Computed values

Calculations on Sn3Ga in Pm-3m (on the lattice of Cu3Ga) with vdW-DF3-opt1 (remark: doubtful) yield a mean Fermi velocity of 14.28 10⁵ m/s.
Calculations on TiIr in Pm-3m with HSE (remark: doubtful) yield a mean Fermi velocity of 7.244 10⁵ m/s.
With SCAN+rVV10, we obtain for Hf2GaC in R3m (P = 6 GPa) a mean Fermi velocity of 6.305 10⁵ m/s.
Calculations on W2RuPt in P4/mmm (fixed W2RuNi cell) with SCAN yield a mean Fermi velocity of 7.584 10⁵ m/s.
With GGA-PBEsol, we obtain for Heusler FeCo2Ge in Fm-3m ((001) biaxial strain, ε∥ = +2%, ε⊥ = 0) a mean Fermi velocity of 2.079 10⁵ m/s, a spin polarisation near the Fermi level of -66.53 %, a largest spin moment on one atom of 2.815 μB, an energy relative to the unstrained cell of 11.40 meV/atom and a mean in-plane stress, positive in tension of 8.085 GPa.
With MGGAC, we obtain for Pd2CuGa in P4/mmm ((001) in-plane biaxial strain of -1.6%) (remark: doubtful) a mean Fermi velocity of 6.084 10⁵ m/s.
Calculations on PdBiSn in R3m with revTPSS (remark: doubtful) yield a mean Fermi velocity of 7.937 10⁵ m/s.
Calculations on Ti3Sn in Pm-3m ((001) biaxial strain, ε∥ = +1.6%, ε⊥ = 0) with GGA-PBEsol yield a mean Fermi velocity of 1.825 10⁵ m/s, an energy relative to the unstrained cell of 6.860 meV/atom and a mean in-plane stress, positive in tension of 3.776 GPa.